Calculated properties

tetragonal Mn2CdSi (space group P4/mmm, tetragonal), (110) facet, 3.9 Å film by DFT (LDA) (remark: doubtful: it includes the strain energy of another functional's geometry) → surface energy 1.59 J/m2
rhombohedral Cs2HF (space group R-3m, rhombohedral), neutral V_Cs center, 28-atom cell by DFT-PBEsol → net spin moment of the cell 1 μB, largest spin moment on one atom 0.047 μB
monoclinic TiSi3O8 (space group C2/m, monoclinic), neutral H_i center, 36-atom cell, from the pure elements by SevenNet-0 (machine-learned potential) → defect formation energy 0.29 eV
tetragonal RuNi2Si3 (space group P-4m2, tetragonal) by DFT-PBEsol → density of states within about 0.4 eV of the Fermi level 0.630 states/eV per atom
cubic indium monotelluride (space group Fm-3m, cubic), (001) facet, 15.7 Å film by r2SCAN+SOC → work function 4.43 eV
orthorhombic CoPd (space group Pmmn, orthorhombic), (100) facet, 5.3 Å film by optB88-vdW (remark: doubtful: it includes the strain energy of another functional's geometry) → surface energy 2.09 J/m2
tetragonal cupric oxide (space group P4_2/mmc, tetragonal), (101) facet, 7.7 Å film by PBE+D3 (remark: doubtful: it includes the strain energy of another functional's geometry) → surface energy 0.95 J/m2
orthorhombic TiTaAl4 (space group Amm2, orthorhombic), Pb_Al center (site 2 of 4), 1 in 24 by DFT-PBE → density of states within about 0.4 eV of the Fermi level 0.448 states/eV per atom
CdI2-type platinum diselenide, freestanding sheet, 2 layers by DFT-r2SCAN → electron affinity 4.66 eV
tetragonal Ba6PbSnO2 (space group P4/mmm, tetragonal) by PBE+D3 → energy of formation -1.42 eV/atom
L12 Pt3Pb (space group Pm-3m), Al substituting for Pb, 1 in 8 by rev-vdW-DF2 (remark: doubtful) → density of states within about 0.4 eV of the Fermi level 0.376 states/eV per atom
monoclinic Ca4SnPbO8 (space group P2/m, monoclinic) by DFT-PBE → bulk modulus 110 GPa